First-principles data

r²SCAN gives Ge_Te in chalcopyrite CuGaTe₂ (substitution level 1/16) a calculated max. energy gap near EF of 0.496 eV and a calculated E_gap (HOMO-LUMO) of 0.000 eV. Experimentally, undoped CuGaTe2 (chalcopyrite, I-42d) has a band gap of 1.18 eV. HSEsol gives AgF₆V (R-3) a calculated max. energy gap near EF of 2.623 eV and a calculated E_gap (HOMO-LUMO) of 2.623 eV. HSE gives Cd_Ga (site 2 of 7) in AlAs₈Ga₇ (P3m1) (substitution level 1/21) a calculated max. energy gap near EF of 1.076 eV and a calculated E_gap (HOMO-LUMO) of 0.000 eV. HSE predicts that Al₂Ga₆P₇Sb (P1) has a calculated max. energy gap near EF of 1.505 eV and a calculated E_gap (HOMO-LUMO) of 1.505 eV. B3PW91 gives Va_As[0] in Al₄AsP₃ (Amm2) (supercell of 32 atoms) a calculated max. energy gap near EF of 1.273 eV. HSE gives a neutral Zn-on-Sr antisite in SrZnOTe (P63mc) (32-atom cell) a calculated max. energy gap near EF of 2.371 eV and a calculated E_gap (HOMO-LUMO) of 2.371 eV. HSE gives Sr_Rb (site 2 of 2) in CsI₅Rb₄ (R-3m) (substitution level 1/12) a calculated max. energy gap near EF of 4.486 eV and a calculated E_gap (HOMO-LUMO) of 0.000 eV. DD-PBE0 predicts that Hf_W in AlO₄W (C2/m) (substitution level 1/8) has a calculated max. energy gap near EF of 2.500 eV and a calculated E_gap (HOMO-LUMO) of 2.500 eV.